DFT results

gaseous B(iPr)Cl2, name: dichloro(isopropyl)borane
functional: ωB97M-V//ωB97X-D3(BJ)
B 2p character of the excess-electron orbital in the relaxed anion: 53 %
Cl 3p character of the excess-electron orbital in the relaxed anion: 17 %
B 2s character of the excess-electron orbital in the relaxed anion: 12 %
weight of the relaxed anion's excess-electron orbital outside the span of the occupied free-atom shells: 11 %
root-mean-square radius of the excess electron's orbital at the optimized anion geometry: 1.9 Å

gaseous B(CF3)3, name: tris(trifluoromethyl)borane
functional: ωB97M-V//ωB97X-D3(BJ)
B 2p character of the excess-electron orbital in the relaxed anion: 64 %
F 2p character of the excess-electron orbital in the relaxed anion: 13 %
C 2p character of the excess-electron orbital in the relaxed anion: 8 %
weight of the relaxed anion's excess-electron orbital outside the span of the occupied free-atom shells: 12 %
root-mean-square radius of the excess electron's orbital at the optimized anion geometry: 1.6 Å

gaseous BMe(OtBu), name: (tert-butoxo)(methyl)boron
functional: ωB97M-V//ωB97X-D3(BJ)
B 2p character of the excess-electron orbital in the relaxed anion: 39 %
B 2s character of the excess-electron orbital in the relaxed anion: 26 %
H 1s character of the excess-electron orbital in the relaxed anion: 7 %
O 2p character of the excess-electron orbital in the relaxed anion: 5 %
C 2p character of the excess-electron orbital in the relaxed anion: 4 %
weight of the relaxed anion's excess-electron orbital outside the span of the occupied free-atom shells: 16 %

gaseous BH2Br, name: bromoborane
functional: ωB97M-V//ωB97X-D3(BJ)
B 2p character of the excess-electron orbital in the relaxed anion: 78 %
Br 4p character of the excess-electron orbital in the relaxed anion: 10 %
B 2s character of the excess-electron orbital in the relaxed anion: 5 %
weight of the relaxed anion's excess-electron orbital outside the span of the occupied free-atom shells: 6 %
root-mean-square radius of the excess electron's orbital at the optimized anion geometry: 1.9 Å

gaseous BMe(NMe2), name: (dimethylamido)(methyl)boron
functional: ωB97M-V//ωB97X-D3(BJ)
remark: more diffuse functions might bind the anion more; the ion is at best metastable
B 2p character of the excess-electron orbital in the relaxed anion: 50 %
B 2s character of the excess-electron orbital in the relaxed anion: 22 %
H 1s character of the excess-electron orbital in the relaxed anion: 7 %
C 2p character of the excess-electron orbital in the relaxed anion: 4 %
weight of the relaxed anion's excess-electron orbital outside the span of the occupied free-atom shells: 12 %
root-mean-square radius of the excess electron's orbital at the optimized anion geometry: 2.1 Å

gaseous BF2Cl, name: chlorodifluoroborane
functional: ωB97M-V//ωB97X-D3(BJ)
remark: the ion is at best metastable
B 2p character of the excess-electron orbital in the relaxed anion: 34 %
B 2s character of the excess-electron orbital in the relaxed anion: 28 %
F 2p character of the excess-electron orbital in the relaxed anion: 11 %
Cl 3p character of the excess-electron orbital in the relaxed anion: 10 %
weight of the relaxed anion's excess-electron orbital outside the span of the occupied free-atom shells: 17 %
root-mean-square radius of the excess electron's orbital at the optimized anion geometry: 1.9 Å

gaseous BBr3, name: boron tribromide
functional: ωB97M-V//ωB97X-D3(BJ)
B 2p character of the excess-electron orbital in the relaxed anion: 38 %
Br 4p character of the excess-electron orbital in the relaxed anion: 30 %
B 2s character of the excess-electron orbital in the relaxed anion: 18 %
weight of the relaxed anion's excess-electron orbital outside the span of the occupied free-atom shells: 14 %
root-mean-square radius of the excess electron's orbital at the optimized anion geometry: 2.0 Å

gaseous BMe2(StBu), name: (tert-butanethiolato)dimethylborane
functional: ωB97M-V//ωB97X-D3(BJ)
remark: the ion is at best metastable
B 2p character of the excess-electron orbital in the relaxed anion: 57 %
H 1s character of the excess-electron orbital in the relaxed anion: 14 %
C 2p character of the excess-electron orbital in the relaxed anion: 8 %
weight of the relaxed anion's excess-electron orbital outside the span of the occupied free-atom shells: 13 %
root-mean-square radius of the excess electron's orbital at the optimized anion geometry: 2.3 Å